Computed values

Q: What does transition-state theory on HSE06-D3(BJ)//r2SCAN+rVV10 give for the etch step (*Si)2SiCl2 + H2O(g) → (*Si)SiCl2(OH) + *SiH (H2O breaking the Si-Si back bond; once the site has reacted with 1 Cl2) on Cl-terminated Si(100)-(2×1) (one Cl per dimer atom) (computational cell spanning 1.18 nm² in the surface plane) (remark: r2SCAN+rVV10 missed its lab check on barriers; includes the strain of a crowded layer)?
A: The log10 of the rate of crossing the barrier in s⁻¹ (from the gas at 1 Torr, per free site, 25 °C) is -2.2, the log10 of the rate of crossing the barrier in s⁻¹ (from the gas at 1 Torr, per free site, 250 °C) is -0.7, the log10 of the rate of crossing the barrier in s⁻¹ (from the gas at 1 Torr, per free site, 600 °C) is 0.1 and the log10 of the rate constant of crossing the barrier in s⁻¹ (from the adsorbed state, 25 °C) is 3.4.

Task: estimate the transition-state theory on HSE06-D3(BJ)//r2SCAN+rVV10 with a ωB97M-V cluster correction result for the reaction O-SiHCl2* + H → O-SiCl2* + H2 (hydrogen abstraction by a radical; following O-H* + SiHCl3 → O-SiHCl2* + HCl; the grafted Si is bonded to one O of the surface) on α-cristobalite SiO2(101) with a single-silanol surface concentration of 4.9 × 10¹⁴ cm⁻² (calculated in a cell of 1.63 square nanometers) (remark: not checked against measurements).
Answer: log10 of the rate of crossing the barrier in s⁻¹ (from the gas at 1 Torr, per free site, 100 °C) 3.6, log10 of the rate of crossing the barrier in s⁻¹ (from the gas at 1 Torr, per free site, 200 °C) 4.2, log10 of the rate of crossing the barrier in s⁻¹ (from the gas at 1 Torr, per free site, 300 °C) 4.5 and log10 of the rate of crossing the barrier in s⁻¹ (from the gas at 1 Torr, per free site, 400 °C) 4.8

Task: estimate the transition-state theory on RPBE//r2SCAN+rVV10 result for the reaction GeH4(g) + Cl* → H* + GeH3Cl(g) (exchange with a surface group; the two bonds swap partners) at a surface Si atom on fully strained Si0.5Ge0.5(001)-(2×1) on the Si lattice, Cl-covered, in-plane strain −2.0% (cell cross-section 2.36 nm² parallel to the surface) (remark: not checked against measurements; one random arrangement of the alloy).
Answer: log10 of the rate of crossing the barrier in s⁻¹ (from the gas at 1 Torr, per free site, 400 °C) -13.1, log10 of the rate of crossing the barrier in s⁻¹ (from the gas at 1 Torr, per free site, 600 °C) -9.3, log10 of the rate of crossing the barrier in s⁻¹ (from the gas at 1 Torr, per free site, 800 °C) -6.9 and log10 of the rate of crossing the barrier in s⁻¹ (from the gas at 1 Torr, per free site, 1000 °C) -5.3

Task: estimate the transition-state theory on rev-vdW-DF2//r2SCAN+rVV10 result for the reaction N-H* + Si2Cl6 → N-Si(SiCl3)Cl2* + HCl (first ligand exchange; SiCl3 = trichlorosilyl) on β-Si3N4(0001), surface coverage 6.0 NH2 nm⁻² and 6.0 NH nm⁻² (cell cross-section 1.50 nm² parallel to the surface) (remark: r2SCAN+rVV10 missed its lab check on barriers).
Answer: log10 of the rate of crossing the barrier in s⁻¹ (from the gas at 1 Torr, per free site, 100 °C) 0.3, log10 of the rate of crossing the barrier in s⁻¹ (from the gas at 1 Torr, per free site, 200 °C) 0.1, log10 of the rate of crossing the barrier in s⁻¹ (from the gas at 1 Torr, per free site, 300 °C) -0.1, log10 of the rate of crossing the barrier in s⁻¹ (from the gas at 1 Torr, per free site, 400 °C) -0.2, log10 of the rate constant of crossing the barrier in s⁻¹ (from the adsorbed state, 100 °C) 5.7 and log10 of the rate constant of crossing the barrier in s⁻¹ (from the adsorbed state, 200 °C) 7.2